DFT results

formula & space group & system & method & remark & result & experimental value \\
\hline
hexagonal tin(II) oxide & P6₃mc & - & rVV10 & without LO-TO splitting & highest zone-center phonon frequency 416 cm-1 & - \\
perfluoromethane phase II & - & under 4 GPa & r²SCAN+D3(BJ) & - & lowest optical phonon at the zone centre (negative if imaginary) 73.88 cm⁻¹ & - \\
RuMoSi4C6 & P3m1 & - & PET-OMat-S (machine-learned potential) & - & shear modulus (Hill average) 99.59 GPa; Young's modulus (Hill average) 257.0 GPa; elastic constant C11 334.4 GPa; elastic constant C12 112.3 GPa; elastic constant C13 134.9 GPa; elastic constant C33 421.1 GPa & - \\
orthorhombic NbGa & Cmcm & - & DFT (PBEsol) & - & bulk modulus 171 GPa & - \\
cubic TiAuGa & F4̄3m & in the HfAuGa lattice & DFT (PBEsol) & - & calculated smallest direct gap 0.805 eV & - \\
Sc5YN6 & P2/m & - & r2SCAN meta-GGA & doubtful & mean electron effective mass 0.23 m_e & - \\
wurtzite ZnSe & P63mc & - & r2SCAN meta-GGA & - & calculated band gap 1.92 eV & band gap 2.8 eV (wurtzite) \\
trigonal Si₅C & P3m1 & +0.8% isotropic strain within the (0001) plane & Tersoff (force field) & without LO-TO splitting & highest zone-center phonon frequency 833 cm-1 & - \\